rhombohedral Ca3MnTa3N8 (calcium manganese tantalum nitride) (R-3m)
functional: r2SCAN
remark: metallic, and in good metals electrons carry most of the heat
K/μ: 1.38
vl: 7.00 km/s
speed of sound (transverse waves): 4.25 km/s
mean sound velocity vm: 4.70 km/s
Debye temperature: 605 K
κ_min: 1.6 W m⁻¹ K⁻¹